First-principles data

formula & space group & case & method & remark & result & observed \\
\hline
β-Ge3N4 & P63/m & neutral N vacancy (site 1 of 2), 28-atom cell, Ge-rich & PBEsol & - & formation energy E_f 2.59 eV & - \\
NbO6ScSr2 & P4/mmm, No. 123 & - & PBEsol & - & calculated energy band gap 0.78 eV & - \\
GeN8PbSi3Sn & Pm, No. 6 & - & PET-OMat-S (machine-learned potential) & - & formation energy from the elements -0.25 eV atom⁻¹ & - \\
AlAsIn2Sb2 & Imm2, No. 44 & (100) surface plane, 6.6-Å-thick slab & PBEsol & - & electron affinity 4.64 eV & - \\
B1 titanium carbide & - & (001) surface plane, 10.7-Å-thick slab & revPBE & - & electronic DOS in a window of about ±0.2 eV centered on the Fermi energy 0.157 states/eV per atom & - \\
ordered GeS0.5Te0.5 & Pm, No. 6 & neutral tellurium-site vacancy (VTe), 32-atom supercell, referenced to the pure elements & LDA & - & formation energy E_f 1.66 eV & - \\
hexagonal La2O3 & P-3m1 & N substituting for O (6-fold site), under +1.5% of biaxial strain in the (0001) plane, 1 in 18 & HSE06 & doubtful & calculated width of the largest electronic gap close to EF 2.070 eV & undoped La2O3 (P-3m1): band gap 5.7 eV \\
ordered HfTe0.25S1.75 & - & freestanding sheet & r2SCAN & - & calculated energy band gap 1.09 eV & - \\
monoclinic ZrO2 & P21/c & (001) surface, 8.0 Å film & PBE0@PBE & - & calculated energy band gap 6.59 eV & bulk ZrO2 (monoclinic, P21/c): band gap 5.83 eV (direct) \\
ordered MgGe0.5Si0.5N2 & Pc, No. 7 & neutral germanium antisite on the magnesium site (GeMg) (site 2 of 2), 32-atom supercell, referenced to the pure elements & PBEsol & - & formation energy E_f 4.12 eV & - \\
ordered Ga0.75Al0.25P0.5As0.5 & Cm, No. 8 & (010) surface plane, 7.9-Å-thick slab & r2SCAN & - & calculated energy band gap 1.40 eV & - \\
gallium-I & - & (010) surface plane, 15.5-Å-thick slab & r²SCAN+D3(BJ) & - & work function Φ 4.72 eV & Ga (Cmce): work function 4.12 eV (photoelectric) \\
Pd8PI & P-4 & Te substituting for P, 1 in 4 & PBE & - & electronic DOS in a window of about ±0.4 eV centered on the Fermi energy 0.533 states/eV per atom & - \\
ordered Cd0.75Hg0.25Se0.25S0.75 & Pm, No. 6 & - & PW91 & - & harmonic average of the effective mass of holes over crystal directions 0.174 m0 & - \\
InGa5P6 & Cm & neutral P vacancy (site 4 of 4), 36-atom cell, from the pure elements & PBEsol & - & formation energy E_f 3.53 eV & - \\
K4P2Zn & R-3m, No. 166 & (11-20) surface plane, 11.3-Å-thick slab & HSE06 & - & ionisation energy 2.98 eV & - \\
Al3PAsSb & Cm & (010) surface, 6.1 Å film & r2SCAN & - & electron affinity 5.10 eV & - \\
Al2GaBNP3 & Amm2 & O substituting for N, 1 in 4 & PBEsol+D3 & doubtful: it includes the strain energy of another functional's geometry & substitutional energy -1.73 eV & - \\
alpha-titanium nitride bromide & - & freestanding sheet, number of layers: 2 & HSE06 & - & ionisation energy 6.91 eV & - \\
B2CNbV2 & P-3m1, No. 164 & - & PBE & - & theoretical density 6.112 g/cm³; average nearest-neighbor distance ⟨dNN⟩ 2.156 Å; a-axis lattice constant 3.082 Å; unit-cell parameter c 7.546 Å; average distance between C and its 6 nearest neighbours 2.111 Å; average distance between B and its 6 nearest neighbours 2.216 Å & - \\
N3TaW2 & P-6m2, No. 187 & - & r2SCAN & - & formation energy from the elements -0.54 eV atom⁻¹ & - \\
orthorhombic barium hydride & - & (100) surface plane, 16.6-Å-thick slab & MACE-MPA-0 (machine-learned potential) & - & surface energy σ 0.44 J/m^2 & - \\
beta-silicon nitride & - & germanium replacing silicon (GeSi), 1 out of 12 & HSE06@PBE & - & calculated width of the largest electronic gap close to EF 5.493 eV; calculated HOMO-LUMO gap 5.493 eV & undoped Si3N4 (c (cubic), Fd-3m): band gap 4.8 eV \\
ordered Si0.5Sn0.125Ge0.375 & Pm-3m, No. 221 & - & GFN1-xTB (tight binding) & - & average volume per atom 18.8 Å3/atom & - \\